DFT results

Calculations on TeS2 [P-3] with rev-vdW-DF2 yield a ρ_calc of 4.28 g cm⁻³.
With r²SCAN, against HSE06's band edges, we obtain for interstitial hydrogen in hexagonal YNb3O6 [P6322] an E_f(H_i⁺, EF = E_VBM) of 1.78 eV.
With DFT-r2SCAN, we obtain for tetragonal RuPdZnTe [P-4m2] a magnetic moment per atom of 0.00 μB per atom.
Calculations on monoclinic Lu2TeSIBr [P21/m] with DFT-HSE06 yield a formation energy of -1.87 eV atom⁻¹.
When Ho2W3O12 (C2/c) is measured, the density is 7800 kg/m³. Calculations on rhombohedral Ho2W3O12 [R-3c] with DFT-r2SCAN yield a ρ_calc of 4.84 g cm⁻³ and a formation energy with respect to competing phases of 19 meV per atom.
With DFT-HSE06, we obtain for tetragonal WP2O7 [I-42d] a calculated bandgap energy of 0.00 eV.
With DFT-HSE06, we obtain for monoclinic Cs5YBi4Te10 [C2/m] a calculated bandgap energy of 1.87 eV.
Calculations on hexagonal Sc3Zr2Sn3 [P63/mcm] with DFT-r2SCAN yield a formation energy of -0.68 eV atom⁻¹.